Calculated properties

crystal	symmetry	system	functional	remark	result
rhombohedral AISe	R-3m	Zn-for-In substitution (Zn_In), 25% Zn	BEEF-vdW	-	N(E) within ~0.4 eV of EF 0.373 states/eV per atom
SnGe4S4Se	Cm	neutral Ge vacancy (site 1 of 4), 30-atom cell	DFT-LDA	-	theoretical E_LUMO − E_HOMO 0.000 eV
orthorhombic Be1 Te2 Zn1	Pmc21	(0 1 0) surface, 14.3 Å film	mTASK	-	electron affinity χ 2.27 eV
trigonal Mo5 Nb1 P7 Ta1	P3m1	Cl-for-P substitution (Cl_P) (site 2 of 7), 1 in 21	r2SCAN+D3(BJ)-ATM+SOC	doubtful: it includes the strain energy of another functional's geometry	ΔE_sub 2.24 eV
orthorhombic Fe1 Zn2	Cmcm	(0 0 1) surface, 12.6 Å film	DFT (PBEsol)	-	N(E) within ~0.2 eV of EF 0.568 states/eV per atom; spin polarisation of the electronic states near the Fermi level -40.88 %; maximum local spin moment 2.481 Bohr magnetons
orthorhombic Au3 Co1 Cu4 Ru1	Imm2	-	DFT (r2SCAN)	-	heat of formation 0.15 eV per atom
CaBiO2I	I4mm	(100) surface, 8.0 Å film	r2SCAN+D3(BJ)	-	theoretical direct band gap 2.690 eV
hexagonal molybdenum(IV) telluride	P-6m2	freestanding sheet, 2 layers	HISS	doubtful	effective mass of electrons 0.45 m_e